Calculated properties

We ran MACE-MPA-0 (machine-learned potential) on rock-salt SnSb (Fm-3m) (+0.5% uniaxial strain along [001]) and found that its energy relative to the unstrained cell is 0.264 meV/atom and its uniaxial stress, positive in tension is 0.572 GPa. We ran PBEsol on cubic boron monophosphide (under biaxial strain of -2.4% in the (110) plane) and found that its energy relative to the unstrained cell is 19.24 meV/atom and its mean in-plane stress, positive in tension is -11.39 GPa. We ran CHGNet 0.3.0+D3(BJ) (machine-learned potential) on orthorhombic Li₅Cl₄Br (Immm) (ε_biax = +2.4% in the (010) plane, all other strains zero) and found that its energy relative to the unstrained cell is 4.621 meV/atom and its mean in-plane stress, positive in tension is 1.746 GPa. We ran GFN1-xTB (tight binding) on trigonal In₂GaAlN₄ (P3m1) (under biaxial strain of +1.6% in the (0001) plane) and found that its energy relative to the unstrained cell is 3.437 meV/atom and its mean in-plane stress, positive in tension is 2.377 GPa. We ran PET-OMat-S (machine-learned potential) on CuNbO3 (R-3c) (-3.6% uniaxial strain along [1-100]) and found that its energy relative to the unstrained cell is 7.438 meV/atom and its uniaxial stress, positive in tension is -5.332 GPa. When pyrochlore Y2Hf2O7 (Fd-3m) (-2% uniaxial strain along [001]) is calculated with SevenNet-0 (machine-learned potential), the energy relative to the unstrained cell is 4.245 meV/atom and the uniaxial stress, positive in tension is -5.095 GPa. We ran PET-OMat-S (machine-learned potential) on orthorhombic ScMoGa₂ (Pmm2) (ε_biax = +2% in the (001) plane, all other strains zero) and found that its energy relative to the unstrained cell is 11.70 meV/atom and its mean in-plane stress, positive in tension is 5.064 GPa. We ran PBE on Th2S3-type dititanium trioxide (under biaxial strain of +3% in the (001) plane) and found that its energy relative to the unstrained cell is 21.91 meV/atom and its mean in-plane stress, positive in tension is 12.36 GPa. When rhombohedral MgHgSeTe (R3m) (under uniaxial strain of -3% in the [11̄00] direction) is calculated with PBEsol, the energy relative to the unstrained cell is 3.463 meV/atom and the uniaxial stress, positive in tension is -1.154 GPa. We ran SevenNet-0+D3(BJ) (machine-learned potential) on trigonal Bi₄Sb₂Te₅Se (P3m1) (under biaxial strain of +3% in the (0001) plane) and found that its energy relative to the unstrained cell is 6.972 meV/atom and its mean in-plane stress, positive in tension is 1.130 GPa. We ran PET-MAD-S 1.6+D3(BJ) (machine-learned potential) on an atomically thin sheet of zirconium disulphide (uniaxial strain of +4% parallel to the shortest primitive vector) and found that its energy relative to the unstrained cell is 13.83 meV/atom and its uniaxial stress, positive in tension is 2.775 N/m. When triclinic Ga₈SnGeO₁₆ (P1̄) (under biaxial strain of -1% in the (010) plane) is calculated with r2SCAN, the energy relative to the unstrained cell is 2.283 meV/atom and the mean in-plane stress, positive in tension is -3.085 GPa. When CsPbBr2Cl (P4/mmm) (-1% biaxial strain in the (110) plane) is calculated with PET-MAD-S 1.6 (machine-learned potential), the energy relative to the unstrained cell is 0.882 meV/atom and the mean in-plane stress, positive in tension is -0.357 GPa. We ran PET-OMat-S (machine-learned potential) on orthorhombic NbW (Cmmm) (under uniaxial strain of -0.75% in the [010] direction) and found that its energy relative to the unstrained cell is 0.512 meV/atom and its uniaxial stress, positive in tension is -1.246 GPa. When an atomically thin sheet of Ge₃Si₃P₄As₂ (isotropic in-plane strain of +2%) is calculated with PBEsol, the energy relative to the unstrained cell is 7.384 meV/atom and the mean in-plane stress, positive in tension is 1.837 N/m. We ran LDA on MgScGaO4 (R3m) (+4.5% uniaxial strain along [0001], other dimensions held) and found that its energy relative to the unstrained cell is 16.59 meV/atom and its uniaxial stress, positive in tension is 10.49 GPa. We ran PET-OMat-S (machine-learned potential) on orthorhombic TiTaSiGe (Pmmm) (under biaxial strain of -1.5% in the (001) plane) and found that its energy relative to the unstrained cell is 3.178 meV/atom and its mean in-plane stress, positive in tension is -2.095 GPa. When Zn2SSe (P3m1) (+2% biaxial strain in the (0001) plane) is calculated with Stillinger-Weber (force field), the energy relative to the unstrained cell is 6.913 meV/atom and the mean in-plane stress, positive in tension is 2.569 GPa. We ran PET-OMAD-S (machine-learned potential) on tetragonal La₂PbS₄ (I4̄2d) (under biaxial strain of -0.8% in the (110) plane) and found that its energy relative to the unstrained cell is 0.859 meV/atom and its mean in-plane stress, positive in tension is -0.725 GPa. When Cd2VAsO7 (C2/m) (+1.8% shear strain between [100] and [010]) is calculated with PET-OMat-S (machine-learned potential), the energy relative to the unstrained cell is 0.500 meV/atom and the shear stress is 0.620 GPa. We ran MACE-MPA-0 (machine-learned potential) on monoclinic ZrTi₇N₈ (P2/m) (under uniaxial strain of +3.6% in the [001] direction) and found that its energy relative to the unstrained cell is 12.37 meV/atom and its uniaxial stress, positive in tension is 11.18 GPa. We ran PET-OMat-S (machine-learned potential) on CoNiTi2O6 (R3) (+3.6% uniaxial strain along [0001]) (remark: not the ground state) and found that its energy relative to the unstrained cell is 8.205 meV/atom and its uniaxial stress, positive in tension is 7.117 GPa. When trigonal Ga₅AlN₆ (P3m1) (ε_biax = -3.6% in the (101̄0) plane, all other strains zero) is calculated with r2SCAN, the energy relative to the unstrained cell is 47.06 meV/atom and the mean in-plane stress, positive in tension is -20.07 GPa. When antifluorite dilithium telluride (under uniaxial strain of +0.75% in the [001] direction) is calculated with PBEsol+D3(BJ), the energy relative to the unstrained cell is 0.146 meV/atom and the uniaxial stress, positive in tension is 0.302 GPa. When monoclinic sodium biselenate (P2₁/c) (under uniaxial strain of +2.4% in the [001] direction) is calculated with PBE, the energy relative to the unstrained cell is 0.509 meV/atom and the uniaxial stress, positive in tension is 0.554 GPa. We ran RPBE on half-Heusler ScAuSn (under uniaxial strain of +1.5% in the [001] direction) and found that its energy relative to the unstrained cell is 1.223 meV/atom and its uniaxial stress, positive in tension is 1.166 GPa. We ran MACE-MPA-0 (machine-learned potential) on PbF2 (Fm-3m) (+3% shear strain between [110] and [001]) and found that its energy relative to the unstrained cell is 1.114 meV/atom and its shear stress is 0.657 GPa. When cubic hafnium(IV) silicate (F4̄3m) (ε_biax = +2% in the (001) plane, all other strains zero) is calculated with PBE, the energy relative to the unstrained cell is 12.09 meV/atom and the mean in-plane stress, positive in tension is 4.215 GPa. We ran PET-MAD-S 1.6 (machine-learned potential) on tetragonal lead titanium oxide (P4mm) (under biaxial strain of +2.4% in the (001) plane) and found that its energy relative to the unstrained cell is 6.650 meV/atom and its mean in-plane stress, positive in tension is 3.607 GPa. When monoclinic MoSTe (Cm) (under uniaxial strain of +4.5% in the [001] direction) is calculated with LDA, the energy relative to the unstrained cell is 17.41 meV/atom and the uniaxial stress, positive in tension is 5.706 GPa. We ran SevenNet-l3i5 (machine-learned potential) on hexagonal CaAgAs (P6₃/mmc) (under uniaxial strain of +2% in the [112̄0] direction) and found that its energy relative to the unstrained cell is 1.957 meV/atom and its uniaxial stress, positive in tension is 1.377 GPa. We ran optB88-vdW on cubic InGa₃Sb₄ (P4̄3m) (under biaxial strain of -0.75% in the (111) plane) (remark: doubtful: it includes the strain energy of another functional's geometry) and found that its energy relative to the unstrained cell is 0.936 meV/atom.